When a 3-atom Sn cluster on bare θ-TaN(0001), ending in Ta (lowest flat-lying form) is calculated with DFT (PBEsol), the closest Sn···Sn contact within the cluster is 3.12 Å, the shortest bond length to surface Ta is 2.89 Å, the net Bader charge of the cluster is -0.56 e, the net Hirshfeld spin moment of the cluster is 0.0 Bohr magnetons and the cluster–support adhesion energy, E_adh (gas-phase cluster fixed in the adsorbed geometry as reference, positive for binding) is 9.39 eV.
We ran DFT (PBEsol) on a 2-atom Sn cluster on Ti(0001) (lowest flat-lying form) (remark: the program warned about an electronic state; the slab's magnetism may be an artefact) and found that its closest Sn···Sn contact within the cluster is 2.93 Å, its shortest bond length to surface Ti is 2.73 Å, its net Hirshfeld spin moment of the cluster is 0.0 Bohr magnetons and its cluster–support adhesion energy, E_adh (gas-phase cluster fixed in the adsorbed geometry as reference, positive for binding) is 6.53 eV.